Simulation summary

1. CdMnSi [P4/nmm]: DFT (PBEsol) (remark: not the ground state) DOS within ~0.2 eV of EF 0.560 states/eV per atom, spin polarisation of the electronic states near the Fermi level -19.39 %, Voigt–Reuss–Hill shear modulus 46.54 GPa, E_VRH 123.5 GPa, C11 179.1 GPa, C12 103.5 GPa
2. Ni7Sn [P-6m2], under biaxial strain of -2.4% in the (0001) plane: r2SCAN meta-GGA strain perpendicular to the (0001) plane 1.817 %
3. ScRhIn5 [P4/mmm]: DFT (PBEsol) lowest optical phonon frequency at Γ (imaginary shown as negative) 78.17 cm⁻¹
4. MnFe5Ga2 [I4/mmm]: r2SCAN-L (remark: doubtful: it includes the strain energy of another functional's geometry) E_form -0.03 eV/atom
5. SrLa2SnO6 [R3], under biaxial strain of +1% in the (0001) plane: mBJ (remark: doubtful) harmonic average of the effective mass of holes over crystal directions 2.005 mₑ
6. CsCl-type RhIn, under biaxial strain of +3% in the (001) plane, other dimensions fixed: r2SCAN meta-GGA nearest-neighbor distance averaged over all atoms 2.835 angstrom, shortest Rh–neighbor distance in the first coordination shell 2.835 angstrom, distance from rhodium to the furthest atom in its first coordination sphere 2.835 angstrom
7. Ba2IrO6 [Fm-3m], under biaxial strain of +4.5% in the (110) plane: TM DOS within ~0.2 eV of EF 0.673 states/eV per atom
8. C2F3N [Cmc2_1], at p = 3 GPa: GW (G0W0@HSE06) calculated band gap 12.36 eV